First-principles data

Nb4N5 (niobium nitride) [No. 87], dilute Y impurity / r2SCAN meta-GGA / enthalpy of solution of Y substituting for Nb -2.90 eV / heat of solution of yttrium on the niobium sublattice at the solubility limit 1.53 eV / change in supercell volume on replacing one niobium atom with yttrium 7.6 Å³ / Y–vacancy binding energy for Y on the Nb site 0.36 eV